a Ga vacancy near the interface of SiO2 on GaN(1-100), 6.2 Å into the GaN from interface 2, at a site bonded to 4 N by HSE06 (remark: one site in one model; a metastable level; a broken-symmetry spin state; this method missed its lab check) -> vertical level above valence band of GaN (charge +1 to 0) 1.08 eV, relaxation energy after the vertical transition (charge +1 to 0) 0.36 eV, vertical level above valence band of GaN (charge 0 to +1) 0.36 eV, relaxation energy after the vertical transition (charge 0 to +1) 0.35 eV, mass-weighted displacement ΔQ between the charge states (+1/0) 1.8 amu^½ Å
a Ga vacancy near the interface of HfO2 on GaN(0001), 0.9 Å into the GaN from interface 1, the Ga face, (0001), of GaN against HfO2, at a site bonded to 3 N + 1 O by HSE06 (remark: one site in one model; a metastable level; includes a wider rearrangement of the stack; this method missed its lab check; includes rebonding) -> vertical level above valence band of GaN (charge 0 to -1) 3.81 eV, relaxation energy after the vertical transition (charge 0 to -1) 2.34 eV, vertical level above valence band of GaN (charge -1 to 0) 0.33 eV, relaxation energy after the vertical transition (charge -1 to 0) 1.14 eV, mass-weighted displacement ΔQ between the charge states (0/-1) 35.6 amu^½ Å